First-principles data

Within r2SCAN with HSE06 band edges, a silver monovacancy (v_Ag) in beta-AgVO₃ in Cm (Wyckoff 2a, (x, y, z) = (0.3, 0, 0.91), μi fixed by the compound's decomposition products) (remark: further charges may be stable) is found to have a formation energy at the VBM for charge state +1 of 1.98 eV, a formation energy at the VBM for charge state 0 of 1.52 eV and a formation energy at the VBM for charge state -1 of 2.07 eV.
Within r2SCAN, the (11-20) facet of Mg₃WO₆ in R-3 (O termination above Mg, from the bulk band edges) is found to have an electron affinity χ of 3.5 eV.
Within r2SCAN with HSE06 band edges, a sulfur monovacancy (VS) in ordered BeSe₀.₅S₀.₅ in I-42d (remark: further charges may be stable) is found to have an unpaired electron count at charge +2 of 0.00, an unpaired electron count at charge +1 of 1 and an unpaired electron count at charge 0 of 0.00.
A randomly mixed alloy of Cu₁.₉₁₇Ag₁.₀₈₃AsS₄ in Pmn2₁ was studied in r2SCAN, where its atomic volume equals 20 Å³ per atom.
Within r2SCAN+rVV10, the (100) facet of LiSrBi in Pnma (a half layer of Sr termination above Li, Bi, Bi, Li, 2 Sr and Li) is found to have a surface energy per unit area of 0.8 J/m².
Within r2SCAN with HSE06 band edges, a silver monovacancy (VAg) in Na₃AgO₂ in Ibam (remark: further charges may be stable) is found to have a transition level ε(0/-) measured from the VBM of 0.87 eV and a transition level ε(0/-) measured down from the CBM of 1.41 eV.
The (101) facet of AgCuInGaTe₄ in I-4 (Te termination above In, from the bulk band edges) was studied in r2SCAN+rVV10, where its electron affinity χ equals 4.4 eV.
Within r2SCAN with HSE06 band edges, chromium incorporated on the bismuth sublattice (CrBi) in BaBiBS₄ in C2/m (Δμ at the growth limit of lowest defect ΔHf) is found to have a formation energy at the VBM for charge state +3 of -1.68 eV, a formation energy at the VBM for charge state +2 of -0.97 eV, a formation energy at the VBM for charge state +1 of 0.40 eV, a formation energy at the VBM for charge state 0 of 1.11 eV and a formation energy at the VBM for charge state -1 of 2.77 eV.